Calculated properties

## low-density amorphous InGaZnO4 (5.24 g/cm³), O atom (neighbours Zn at 1.92 Å (which has 4 O), Zn at 1.97 Å (4 O), Zn at 2.13 Å (4 O), In at 2.17 Å (6 O)), defect-free, melt-quenched sample 5
r2SCAN ΔSCF results
remark: not checked against measurements; a learned potential made the glass
core-level O 1s binding-energy shift (relative to its element's mean in the defect-free film): -0.42 eV